Computed values

- bare platinum(111), H2 adsorbed on a full inhibitor layer of acetylacetone (enol) (bound by Hacac → C5H7O2* + ½ H2; 2.4 per nm²), simulation cell cross-section 1.67 nm²: r2SCAN+rVV10 shortest H–H distance between the molecule and the surface 2.56 Å, net charge of the adsorbed molecule by Bader charge analysis 0.00 e
- TiN(111), with a full layer of O in the places of the next N, and H on one O in three, carrying the product of Ru(chd)(CO)3 → Ru(chd)(CO)2* + CO, H2 adsorbed, 0.93 nm² cell: r2SCAN+rVV10 shortest H–H distance between the molecule and the surface 2.04 Å, net charge of the adsorbed molecule by Bader charge analysis 0.01 e